DFT results

| Crystal | Space group | Functional | DFT band gap in the half-Heusler structure [eV] |
|---|---|---|---|
| CdCsAs | P4/nmm, no. 129 | the relaxation of a second structure type (r2SCAN+rVV10) | 0.00 |
| RhNiAs | P4/nmm, no. 129 | the relaxation of a second structure type (r2SCAN) | 0.00 |